Compound	Space group	System	Theory	Result
Sc2InGaO6	R-3	R-3 order with 67% unlike pairs	DFT-PBEsol	volume 12.1 Å3/atom
cubic IrSi	No. 221	at the lattice parameters of CoSi	DFT-PBEsol	density of states N(E) averaged over approximately EF ± 0.2 eV 0.912 states/eV per atom; mean magnitude of the group velocity on the Fermi surface 3.996 10⁵ m/s; c11 420.7 GPa; c12 890.5 GPa; c44 292.2 GPa
tetragonal Be2Mg3SSe4	No. 119	-	hybrid DFT (HSE06)	calculated minimum direct energy gap 3.734 eV
La2Y2Ge2O	I4/mmm	-	SevenNet-0 (machine-learned potential)	formation energy from the elements -1.48 eV/atom